First-principles data

bare Pd(111), surface Pd atom (bonded to 9 Pd, and to O of the adsorbate; 0.1 Å above the adsorbate-free surface's top heavy atom) beside intact adsorbed MeOH, coverage 0.95 per nm²; PBEsol ΔSCF on r2SCAN+rVV10 geometries; core-level Pd 3d5/2 binding energy (from the Fermi level, calibrated to one measured line): 334.96 eV; core-level Pd 3d5/2 binding-energy shift (relative to the substrate's own line): -0.13 eV